Calculated properties

Formula & Symmetry & System & Functional & Remark & Result \\
\hline
InAl2P2As & I-4m2 & -1.2% uniaxial strain along [110] & PBEsol & - & wavenumber of the lowest-lying optical phonon at the Brillouin zone centre (negative if imaginary) 76.88 cm^-1; lattice thermal conductivity (κ$_{xx}$ + κ$_{yy}$ + κ$_{zz}$)/3 at 300 K 25.12 W/(m·K); phonon thermal conductivity perpendicular to the c-axis at 300 K 28.71 W/(m·K); isotopically pure lattice thermal conductivity κ$_{pure}$ at 300 K, averaged over x, y and z 25.19 W/(m·K) \\
MgCd2Zn3Se6 & P3m1 & - & MN15-L & - & average electron effective mass 0.15 m_0 \\
InAu$_{2}$Pt & P4/mmm & - & mBEEF & - & calculated band gap 0.00 eV \\
LiLa2AuO2Se2 & P-4m2 & - & r²SCAN+D3(BJ)-ATM & - & wavenumber of the lowest-lying optical phonon at the Brillouin zone centre (negative if imaginary) 22.98 cm^-1; direction-averaged optical dielectric constant 6.864; n$_{∞}$ (orientational average) 2.620 \\
PbS$_{2}$ & Pa$\bar{3}$ & - & PET-OMat-S (machine-learned potential) & - & atomic volume 28.3 Å^3/atom \\
Sn$_{4}$PbO$_{9}$ & C2 & - & vdW-DF3-opt2 & - & hole eff. mass (directional harmonic avg.) 2.161 m_0 \\
AuFe$_{4}$Hf & F$\bar{4}$3m & - & MACE-MPA-0 (machine-learned potential) & without LO-TO splitting & top zone-centre optical mode 224 cm^-1 \\
Ba8ZnCd3 & C2/m & - & PET-MAD-S 1.6 (machine-learned potential) & - & Hill-averaged shear modulus G$_{H}$ 9.28 GPa; Hill Young's modulus E$_{H}$ 22.94 GPa; highest zone-center phonon frequency of the computed cell 94.04 cm^-1; formation energy referenced to the I4/mmm phases of Ba$_{2}$Zn and Ba$_{2}$Cd 4.218 meV/atom; Poisson's ratio from the Hill-averaged bulk and shear moduli 0.236; longitudinal acoustic velocity (polycrystalline average) 2.428 km s⁻¹ \\
Li$_{10}$N$_{3}$Br & P$\bar{6}$m2 & (0001) biaxial strain, ε = +2% & HSE06 & - & calculated band gap 2.45 eV \\
monoclinic Cd$_{4}$Hg$_{2}$SSe$_{4}$Te & #8 & - & PET-OMat-S (machine-learned potential) & - & atomic volume 30.6 Å^3/atom \\
Ga$_{2}$La$_{3}$ & I4/mmm & using the La$_{3}$Cd$_{2}$ cell parameters & HSE06 & - & calculated band gap 0.00 eV \\
GaAl$_{3}$Sc$_{4}$O$_{12}$ & P$\bar{1}$ & - & r2SCAN & - & wavenumber of the lowest-lying optical phonon at the Brillouin zone centre (negative if imaginary) 136.1 cm^-1; direction-averaged optical dielectric constant 4.196; n$_{∞}$ (orientational average) 2.049 \\